We ran PET-OMAD-S (machine-learned potential) on a (110) slab of Zr₂NbRh in P4/mmm (film thickness 7.0 Å) and found that its surface energy γ is 1.75 J m⁻².

When a (101̄0) slab of UPtSn in P6̄2m (film thickness 19.0 Å) is calculated with PET-OMat-S (machine-learned potential), the surface energy γ is 1.05 J m⁻².